tetragonal TaN (space group I4$_{1}$md) | r2SCAN shifted to the HSE06 gap | ordinary refractive index at 589 nm: 5.34 | index of refraction for c-polarized light (589 nm): 4.97; vs expt.: TaN (phase not stated): refractive index 3.343 (film, at 632.8 nm)
monoclinic Rb$_{6}$I$_{2}$BrCl$_{3}$ (space group C2/m) | r2SCAN+rVV10 | energy above the ground-state hull: 17 meV atom⁻¹ | cohesive energy per atom: 3.13 eV per atom | ρ: 3.29 g/cc | SOC-corrected formation energy: -2.020 eV per atom
Sr2CeCu2Se5 (space group C2/m) | r²SCAN | average Bader volume of Sr: 19.6 Å^3 | average Bader volume of Ce: 19.2 Å^3 | average Bader volume of Cu: 14.4 Å^3 | average Bader volume of Se: 32.0 Å^3
tetragonal Cr$_{2}$MnCo$_{5}$ (space group I4/mmm) | r²SCAN | resistivity–mean free path product along the worst axis: 40.2 ×10⁻¹⁶ Ω m²
monoclinic V$_{2}$Cr$_{4}$Al$_{3}$C$_{3}$ (space group C2/c) | r²SCAN | single-crystal elastic constant C46: -0.3 GPa
cubic La$_{5}$Fe$_{3}$Al$_{2}$ (space group I2$_{1}$3) | r²SCAN | La 5d orbital occupancy per atom: 2.4 | DOS-weighted average of E − E$_{F}$ over occupied La 5d states: -1.61 eV | La 4f orbital occupancy per atom: 0.2 | DOS-weighted average of E − E$_{F}$ over occupied La 4f states: -1.09 eV | Fe 3d orbital occupancy per atom: 6.8 | DOS-weighted average of E − E$_{F}$ over occupied Fe 3d states: -2.06 eV
triclinic Sc$_{5}$MgZr$_{2}$ (space group P$\bar{1}$) | r²SCAN | average Bader volume of Sc: 17.7 Å^3 | average Bader volume of Mg: 17.9 Å^3 | average Bader volume of Zr: 43.2 Å^3
HgAsS2 (space group C2) | r2SCAN+rVV10 shifted to the HSE06 gap | refractive index n (λ → ∞): 2.76 | electronic contribution to the dielectric constant: 7.60 | n at 589 nm: 3.04 | Δn(λ → ∞): 0.367 | birefringence (λ = 589 nm): 0.478 | direct absorption edge (α = 1 μm⁻¹): 2.56 eV